Computed values

1. ordered Zn0.25Cd0.75O2 [No. 148]: WC (remark: doubtful: it includes the strain energy of another functional's geometry) mixing energy relative to ZnO2 and CdO2 in the Pa-3 structure 19.74 meV per atom